When the aqueous equilibrium [Pd(C2H7NO)(H2O)2]²⁺ ⇌ [Pd(C2H6NO)(H2O)2]⁺ + H⁺ (ligand, in any protonation state: ethanolamine) is calculated with ωB97M-V/C-PCM//B3LYP-D4 with no outer waters and a literature proton hydration energy (remark: the same calculation in ωB97M-V/SMD missed its lab check), the acidity constant pK_a at 25 °C is -4.4.
We ran DFT (r2SCAN) on GaSb (space group F-43m) (uniaxial deformation normal to the (100) planes, Poisson effect suppressed) and found that its stiffness of the softest long-wavelength acoustic mode at a tensile strain of 27% is 6.7 GPa.
When Hf(NMe2)4 adsorbed on fluorinated MgO(111), with 13.1 bridging F per nm² (associative (non-dissociative) adsorption at 1.09 nm⁻²) is calculated with r²SCAN+rVV10 (remark: a dense layer's value rather than a lone molecule's), the nearest nonbonded approach of adsorbate Hf to surface F is 3.55 Å and the maximum adsorption-induced Hf–N bond length change is 0.012 Å.
We ran r²SCAN+rVV10 on the reaction Si-C + H2S → Si-SH + H-C of one molecule with one Si-C bond in amorphous silicon oxycarbide with 9% C and no H (modelled as Si42C10O64) (at one 2.05 Å bond picked for a low transition state, with the attacked Si bonded to 2 O and 2 C, and the leaving C to 4 Si at angles of 100°, 101° and 113° to the bond, in the product) (remark: the glass is a bond-switching model) and found that its Bader charge on Si at the site of attack is 2.88 e, its Bader effective charge of the departing C atom is -2.12 e, its q_Bader(S of the molecule) is -0.57 e and its Bader charge on the transferred H atom is 0.02 e.
When one Ar atom in amorphous MgAl2O4 (at one cell's bottleneck, in a ring of 4 Al, 1 Mg and 5 O atoms, centred 1.36 Å from the nearest atom of the undisturbed glass, closest contact Ar to O 2.37 Å) is calculated with PBE0-D3(BJ) on r²SCAN+rVV10 geometries (remark: not checked against measurements; a learned potential made the glass; bonds of the glass change; a lower path may be missing), the permeation activation energy E_P (maximum along the most favorable pathway through the glass, measured from the free gas) is 4.73 eV and the percolation barrier for diffusion through the glass, measured from the deepest site is 2.75 eV.
When the gas-phase ion-pair formation e⁻ + Sn(OH)(iPr-amd) → Sn(iPr-amd)⁺ + OH⁻ + e⁻ (iPr-amd: N,N'-diisopropylacetamidinato) is calculated with B2GP-PLYP-D3(BJ)//ωB97X-D3(BJ) (remark: not checked against measurements), the thermochemical threshold E_th(0 K) is 7.63 eV.
We ran PBEsol ΔSCF on r²SCAN+rVV10 geometries on an F atom (in C5HF6O2; bonded to C; one of 6 alike) of reacted hexafluoroacetylacetone (enol) (split into C5HF6O2 (on Hf) and H (on O)) on hydroxylated m-HfO2(-111) with 2.3 terminal OH, 2.3 bridging OH and 2.3 H2O per nm² (adsorbate coverage of 0.76 per nm²) (remark: its lab check passed, but had no case like this; other products may be lower) and found that its F 1s BE (vs. E_vac of the adsorbate-free surface, one-point calibration to experiment) is 693.28 eV.
When the reaction Ti(N(CH3)2)2Cl2* → Ti(CH3NCH2)(N(CH3)2)Cl2* + H* on Al-terminated Al3Ti(110) precovered with 17.1 Al per nm² (surface cell area 1.4 nm²) is calculated with r²SCAN+rVV10//rev-vdW-DF2 (remark: the same calculation in rev-vdW-DF2 missed its lab check on clean surfaces' barriers; it binds differently on the clean surface), the E_TS(covered) − E_TS(clean), both relative to the gas phase is 1.01 eV.